{"formula": "BH4Na", "sg": "P42/nmc, No. 137", "xc": "r2SCAN meta-GGA", "Froehlich coupling parameter of the electron polaron": 3.64, "polaron binding energy E_pol (electron) [meV]": 151, "polaron effective mass m*p (electron) [m₀]": 1.3, "Fröhlich coupling constant α for holes": 6.80, "mean LO phonon frequency ωLO [meV]": 39}
{"formula": "B2 SrTe", "xc": "r²SCAN+rVV10 and r²SCAN", "mean LO phonon frequency ωLO [meV]": 19}
{"formula": "β-VO(PO4)", "sg": "Pnma", "case": "at 600 K", "xc": "r2SCAN meta-GGA", "median velocity of phonons carrying heat along the worst-conducting direction [km s⁻¹]": 2.0, "median heat-carrier lifetime in the least thermally conductive direction [ps]": 2.4}
{"formula": "BaCaMn2O5", "sg": "P4/mmm", "case": "at 300 K", "xc": "r²SCAN+U", "wavenumber below which vibrational modes carry 50% of the heat current [cm⁻¹]": 97, "wavenumber below which vibrational modes carry 90% of the heat current [cm⁻¹]": 282}
{"formula": "As2La", "sg": "P21/c, No. 14", "case": "negative charge carriers (e⁻)", "xc": "HSE06+SOC", "max. power factor/τ (T = 300 K) [×10¹⁰ W/(m K² s)]": 6.9, "max. power factor/τ (T = 600 K) [×10¹⁰ W/(m K² s)]": 17, "max. power factor/τ (T = 900 K) [×10¹⁰ W/(m K² s)]": 28}
{"formula": "MgO3Ti", "sg": "P-1, No. 2", "case": "300 K", "xc": "r2SCAN meta-GGA", "phonon frequency at 50% of cumulative κ_lat (grain size 100 nm) [cm⁻¹]": 97, "phonon frequency at 90% of cumulative κ_lat (grain size 100 nm) [cm⁻¹]": 282}
{"formula": "L10 NiPt", "sg": "P4/mmm, No. 123", "case": "300 K", "xc": "r2SCAN meta-GGA", "median heat-carrier MFP [nm]": 13, "median heat-carrier speed [km s⁻¹]": 2.1, "median τph (heat carriers) [ps]": 6.1}
{"formula": "BiGd2O2", "sg": "I4/mmm, No. 139", "xc": "r2SCAN meta-GGA", "mean force-constant self-term for Gd [N/m]": 195, "mean force-constant self-term for Bi [N/m]": 56, "mean force-constant self-term for O [N/m]": 174}
{"formula": "SrNb2O6", "sg": "P-31m", "observed": "SrNb2O6 (monoclinic, P21/c): density 5.11 g/cm³ (298 K)", "xc": "r2SCAN meta-GGA", "energy above the hull (EAH) [meV/atom]": 34, "E_coh [eV per atom]": 6.62, "density [g cm⁻³]": 4.73}
{"formula": "HfN3P", "sg": "C2/c, No. 15", "case": "p-type transport", "xc": "HSE06+SOC", "Seebeck coefficient at 600 K and a carrier concentration of 1e+18 cm⁻³ [μV/K]": 652, "Seebeck coefficient at 600 K and a carrier concentration of 1e+19 cm⁻³ [μV/K]": 454, "Seebeck coefficient at 600 K and a carrier concentration of 1e+20 cm⁻³ [μV/K]": 261, "Seebeck coefficient at 600 K and a carrier concentration of 1e+21 cm⁻³ [μV/K]": 102}
{"formula": "BaO6Sb2", "sg": "P-31m, No. 162", "xc": "r2SCAN meta-GGA", "total (electronic + ionic) dielectric constant": 9.3}
{"formula": "GaInMgTe4", "sg": "I-4, No. 82", "xc": "r²SCAN+SOC", "relaxation-time-normalized electrical conductivity of the undoped crystal parallel to the a axis at 900 K [×10¹⁸ per Ω m s]": 0.00079, "undoped conductivity σ along lattice vector c divided by scattering time τ at 900 K [×10¹⁸ per Ω m s]": 0.00058}
{"formula": "BaO2Sr", "sg": "P4/mmm, No. 123", "xc": "r2SCAN meta-GGA", "energy above the hull (EAH) [meV/atom]": 52, "E_coh [eV per atom]": 5.19, "density [g cm⁻³]": 5.51}
{"formula": "AsLuSe", "sg": "Pnma, No. 62", "xc": "r²SCAN+SOC", "remark": "The undoped crystal's own electrons and holes change the coefficient by 10 μV/K or more up to 10¹⁹ per cm³ at 300 K, up to 10²⁰ at 600 K and up to 10²⁰ at 900 K, and the second set's often at heavier doping and lower temperature too. Those values, of which some even have their sign reversed, hang on the gap, and on giving electrons and holes the same relaxation time. r2SCAN usually makes a gap too narrow", "intrinsic electron or hole concentration at room temperature [cm⁻³]": 4.9e+18, "intrinsic electron or hole concentration at 600 K [cm⁻³]": 2.5e+19, "intrinsic electron or hole concentration at 900 K [cm⁻³]": 6.9e+19}
{"formula": "HoNbO6Sr2", "sg": "P21/c, No. 14", "xc": "r2SCAN meta-GGA", "one-dimensional rms displacement of Sr atoms at 298 K [angstrom]": 0.088, "one-dimensional rms displacement of Ho atoms at 298 K [angstrom]": 0.062, "one-dimensional rms displacement of Nb atoms at 298 K [angstrom]": 0.058, "one-dimensional rms displacement of O atoms at 298 K [angstrom]": 0.092}
{"formula": "BLaN2", "sg": "P-1, No. 2", "case": "negative charge carriers (e⁻)", "xc": "r²SCAN+SOC", "max. power factor/τ (T = 300 K) [×10¹⁰ W/(m K² s)]": 8.3, "max. power factor/τ (T = 600 K) [×10¹⁰ W/(m K² s)]": 17, "max. power factor/τ (T = 900 K) [×10¹⁰ W/(m K² s)]": 20}
{"formula": "RhSiTa", "sg": "Pnma, No. 62", "xc": "HSE06+SOC", "undoped a-axis Seebeck coefficient at room temperature [μV/K]": 16, "undoped a-axis Seebeck coefficient at 600 K [μV/K]": 16, "undoped a-axis Seebeck coefficient at 900 K [μV/K]": 11, "undoped thermopower at room temperature with ∇T along b [μV/K]": 5, "undoped thermopower at 600 K with ∇T along b [μV/K]": 1, "undoped thermopower at 900 K with ∇T along b [μV/K]": -3}
{"formula": "β-O7Si2Yb2", "case": "300 K", "xc": "r2SCAN meta-GGA", "phonon frequency at 50% of cumulative κ_lat (grain size 100 nm) [cm⁻¹]": 76, "phonon frequency at 90% of cumulative κ_lat (grain size 100 nm) [cm⁻¹]": 336}
{"formula": "Mg2NiO8Ta2", "sg": "C2/c, No. 15", "case": "600 K", "xc": "r²SCAN+U", "intragrain lattice thermal conductivity along a for a grain size of 100 nm [W/m·K]": 2.1, "lattice contribution to the thermal conductivity along b within one grain of size 100 nm [W/m·K]": 2.5, "single-grain lattice thermal conductivity κl (c axis, 100 nm grain) [W/m·K]": 3.0}
{"formula": "TlAlSe2", "sg": "I4/mcm", "xc": "HSE06+SOC", "undoped a-axis Seebeck coefficient at 600 K [μV/K]": 151, "undoped a-axis Seebeck coefficient at 900 K [μV/K]": 118, "Sc (undoped, 600 K) [μV/K]": -703, "Sc (undoped, 900 K) [μV/K]": -513}
{"formula": "YBiTe3", "sg": "P21/m", "case": "at 600 K", "xc": "r²SCAN+rVV10", "third-order anharmonic force in classically sampled thermal configurations as a percent of the harmonic force": 30, "4ph percentage of the scattering rate of heat-carrying modes": 14, "percentage contribution of tunneling to thermal conductivity": 15}
{"formula": "K4O4Pb", "sg": "P-1, No. 2", "xc": "r2SCAN meta-GGA", "optical dielectric constant": 2.91, "lattice contribution to the static dielectric constant": 4.75, "optical refractive index": 1.71, "refractive index anisotropy (Δn)": 0.030, "sub-bandgap reflectance": 0.068, "electronic polarizability [Å³ per formula unit]": 17.4}
{"formula": "As2Ba4S", "sg": "I-42d, No. 122", "case": "p-type transport", "xc": "HSE06+SOC", "Seebeck coefficient at 600 K and a carrier concentration of 1e+18 cm⁻³ [μV/K]": 651, "Seebeck coefficient at 600 K and a carrier concentration of 1e+19 cm⁻³ [μV/K]": 453, "Seebeck coefficient at 600 K and a carrier concentration of 1e+20 cm⁻³ [μV/K]": 260, "Seebeck coefficient at 600 K and a carrier concentration of 1e+21 cm⁻³ [μV/K]": 79}
{"formula": "AlBa2LaS5", "sg": "Cmc21, No. 36", "case": "600 K", "xc": "r²SCAN+rVV10", "median velocity of phonons carrying heat along the worst-conducting direction [km s⁻¹]": 1.7, "median heat-carrier lifetime in the least thermally conductive direction [ps]": 9.9}
{"formula": "PdTa", "sg": "P4/nmm, No. 129", "case": "300 K", "xc": "r2SCAN meta-GGA", "remark": "metallic, and in good metals electrons carry most of the heat; the lattice part leaves out scattering by electrons, so may be too high", "Wiedemann–Franz electronic thermal conductivity at room temperature [W/m·K]": 50, "lattice thermal conductivity [W/m·K]": 16, "isotopically pure lattice thermal conductivity [W/m·K]": 17, "phonon thermal conductivity κph in grains of size 100 nm [W/m·K]": 12, "phonon thermal diffusivity [mm²/s]": 6.7, "ρc_v [MJ/(m³ K)]": 2.43, "heat-capacity-weighted anharmonic linewidth-to-frequency ratio in percent": 0.62}
{"formula": "BiNaO6Sr3", "sg": "R-3c, No. 167", "xc": "r2SCAN meta-GGA", "optical dielectric constant": 3.69, "lattice contribution to the static dielectric constant": 9.58, "optical refractive index": 1.92, "refractive index anisotropy (Δn)": 0.037, "sub-bandgap reflectance": 0.099, "electronic polarizability [Å³ per formula unit]": 19.0}
{"formula": "MgNdSi2", "sg": "I41/amd, No. 141", "xc": "r2SCAN meta-GGA", "rms displacement of Nd along c at 298 K [angstrom]": 0.074, "Nd RMS displacement ⊥ c at 298 K [angstrom]": 0.078, "rms displacement of Mg along c at 298 K [angstrom]": 0.093, "Mg RMS displacement ⊥ c at 298 K [angstrom]": 0.097, "rms displacement of Si along c at 298 K [angstrom]": 0.071, "Si RMS displacement ⊥ c at 298 K [angstrom]": 0.087}
{"formula": "F7VY", "sg": "P21/c, No. 14", "xc": "r²SCAN+U", "F a-axis RMS displacement at 298 K [angstrom]": 0.116, "u_rms(F) along b at 298 K [angstrom]": 0.118, "rms displacement of F along c at 298 K [angstrom]": 0.116}
{"formula": "Ge3S2Se", "sg": "P21/m, No. 11", "case": "600 K", "xc": "r²SCAN+rVV10", "lattice thermal conductivity along the b axis [W/m·K]": 2.1}
{"formula": "BaO3V", "sg": "Pm-3m, No. 221", "case": "O 1s core level, reference: IrO2, in space group 136", "xc": "r2SCAN meta-GGA", "binding energy EB (EF = 0) [eV]": 528.76, "ΔBE [eV]": -1.24, "core-level binding energy shift due to initial-state effects [eV]": -1.44, "BE shift due to core-hole screening [eV]": 0.20}
{"formula": "FeGaIrO6", "sg": "P-31c, No. 163", "case": "600 K", "xc": "r²SCAN+U", "intragrain lattice thermal conductivity along a for a grain size of 100 nm [W/m·K]": 2.6, "lattice contribution to the thermal conductivity along b within one grain of size 100 nm [W/m·K]": 2.6, "single-grain lattice thermal conductivity κl (c axis, 100 nm grain) [W/m·K]": 2.2}
{"formula": "Ge7Nb10", "sg": "P-31m, No. 162", "xc": "r2SCAN meta-GGA", "ΔSC [meV]": 0.27, "relative variation of the superconducting energy gap Δ [%]": 23, "London magnetic penetration depth [nm]": 89, "coherence length [nm]": 150, "Sommerfeld constant γ including the electron-phonon factor (1 + λ) [mJ/(K² mol of formula units)]": 33, "density of states at the Fermi level for both spins [per eV per atom]": 0.55}